DFT results

[TiF₂(H₂O)₄]²⁺ in aqueous solution (octahedral structure, 2S + 1 = 1) was studied in B3LYP-D4/C-PCM with no outer waters, where its d(Ti–F) equals 1.763 Å, its shortest Ti–OH2 bond length equals 2.019 Å and its longest Ti–O(H2O) bond equals 2.087 Å.